DFT results

## Si–N bond cleavage in the silicon nitride cluster model Si(NH<sub>2</sub>)(OH)<sub>2</sub>-NHSiH<sub>3</sub> by HF with HCl in aqueous solution, 3 additional explicit water molecules, 1 M preassociated etchant, associative pathway
ωB97M-V/SMD//B3LYP-D4 results
remark: this method missed its lab check; probably overstates the barrier, as another protonated group would leave first; rough, as its top isn't a saddle; ωB97M-V's Si-N barriers are far below those from measured etch rates
ΔE‡_elec(gas) contribution to ΔG‡ (25 °C): 21.4 kJ mol⁻¹
solvation part of ΔG<sub>act</sub> (continuum model, T = 25 °C): 24.8 kJ mol⁻¹
ZPE contribution to ΔG‡ at 25 °C: -17.2 kJ mol⁻¹
thermal enthalpy part of the Gibbs energy barrier at 25 °C: 2.1 kJ mol⁻¹
entropic component of the activation free energy (−TΔS, 25 °C): -6.5 kJ mol⁻¹

## reaction Cu(P(CH3)3)(acac)(g) + 7/2 O3(g) → Cu(s) + CH3C(O)CHCO(g) + P(CH3)3(g) + CO2(g) + 7/2 O2(g) + 3/2 H2O(g), acac: acetylacetonate
ωB97M(2) with measured sublimation enthalpies results
remark: the same calculation in ωB97M-V missed its lab check
reaction enthalpy at 298 K: -12.33 eV